Simulation summary

Crystal, Case, Method, IAO partial charge of Ti [e], Intrinsic atomic orbital charge on the ammonia ligand [e], Mean IAO fragment charge per hydroxido ligand [e], Intrinsic atomic orbital (IAO) charge of the aqua ligand [e], max q_IAO(H) [e]
[Ti(NH₃)(OH)₄(H₂O)] (solvent: water), S = 0 state in a distorted octahedral environment, ωB97M-V/SMD//B3LYP-D4 with no outer waters, 1.46, 0.19, -0.43, 0.09, 0.419